{"compound": "a-SiO2 with OH coverage of 4.1 nm⁻²", "system": "surface O atom (bonded to H and Si, and to Ru of the adsorbate; donating an H bond to O; 1.6 Å below the adsorbate-free surface's top heavy atom) beside the adsorbed product of the step O-H* + O-Ru(EtCp)* → (O)2Ru* + EtCpH (earlier: Ru(EtCp)(dmpd) binds at O-H and loses dmpd as Hdmpd; dmpd = 2,4-dimethylpentadienyl), adsorbed at a surface density of 0.69 × 10¹⁴ per cm²", "method": "r²SCAN+rVV10", "remark": "one small patch, and a learned potential made the glass; the surface is metastable, as it has a lower form; the product may have lower forms", "bond length O-H [Å]": 0.96, "bond length O-Si [Å]": 1.67, "bond length O-Ru (to the adsorbate) [Å]": 2.43, "hydrogen-bond length from H to its acceptor (donated to O) [Å]": 2.25}